## Mn2FePt9 in P-3m1, No. 164
r²SCAN results
heat of formation: -0.5 eV per atom

## CdSr2RhO5 in Immm, No. 71
SevenNet-0 (machine-learned potential) results
V/N: 15 A^3/atom